Crystal	Space group	lab value	Theory	Result
heterogenite-3R (CoO2H)	-	density = 4.92 g/cm³ (NaHF2 type, X-ray density, X-ray powder diffraction)	DFT-r2SCAN	density 5.05 g/cm³; energy above competing phases -22 meV/atom; cohesive energy 4.43 eV/atom
PrAcN2	P63mc	-	DFT-r2SCAN	density 7.08 g/cm³
Co2Pd2Pt6Si	P4/mmm	-	DFT-r2SCAN	density 15.63 g/cm³; energy above competing phases 69 meV/atom; cohesive energy 5.37 eV/atom; states at Fermi level 0.72 per eV per atom
orthorhombic Li2VO2(PO4)	No. 33	-	r²SCAN+U	density 3.14 g/cm³; energy above competing phases 5 meV/atom
tetragonal RaMnSbAs	No. 129	-	DFT-r2SCAN	density 6.73 g/cm³; energy above competing phases 32 meV/atom; cohesive energy 3.39 eV/atom; states at Fermi level 0.08 per eV per atom
Hf2GaSb3	P-4m2	-	DFT-r2SCAN	density 9.91 g/cm³; energy above competing phases -18 meV/atom; cohesive energy 4.38 eV/atom; states at Fermi level 0.34 per eV per atom
orthorhombic K2PdBi2	No. 65	-	r²SCAN+rVV10	density 6.16 g/cm³; energy above competing phases 99 meV/atom; cohesive energy 2.63 eV/atom; states at Fermi level 0.45 per eV per atom
Sc3NiAlSi4	Cmmm	-	DFT-r2SCAN	density 3.65 g/cm³; energy above competing phases 58 meV/atom; cohesive energy 5.03 eV/atom; states at Fermi level 0.50 per eV per atom
tetragonal RbSn2Cl5	No. 140	-	r²SCAN+rVV10	density 3.70 g/cm³; energy above competing phases -16 meV/atom; cohesive energy 3.32 eV/atom
hexagonal LaNi2H7	No. 191	-	DFT-r2SCAN	density 5.60 g/cm³; energy above competing phases 140 meV/atom; cohesive energy 3.24 eV/atom; states at Fermi level 0.15 per eV per atom
monoclinic CH3B3O3	No. 5	-	DFT-PBE	density 0.96 g/cm³; energy above competing phases 86 meV/atom; cohesive energy 5.49 eV/atom
monoclinic FeTiO3	No. 8	FeTiO3 (ilmenite, R-3): density = 4.7 g/cm³ (specific gravity)	r²SCAN+U	density 4.80 g/cm³; energy above competing phases 86 meV/atom
Li2CoSi3	R-3m	-	DFT-r2SCAN	density 3.31 g/cm³; energy above competing phases 141 meV/atom; cohesive energy 3.84 eV/atom; states at Fermi level 0.34 per eV per atom
Rb2CuInCl6	Fmm2	-	r²SCAN+rVV10	density 3.48 g/cm³; energy above competing phases 51 meV/atom; cohesive energy 3.27 eV/atom
trigonal LiMnSe2	No. 156	-	r²SCAN+rVV10	density 3.87 g/cm³; energy above competing phases 210 meV/atom; cohesive energy 3.44 eV/atom; states at Fermi level 0.45 per eV per atom
monoclinic K2V4O11	No. 12	-	r²SCAN+rVV10	density 3.43 g/cm³; energy above competing phases 18 meV/atom; cohesive energy 5.66 eV/atom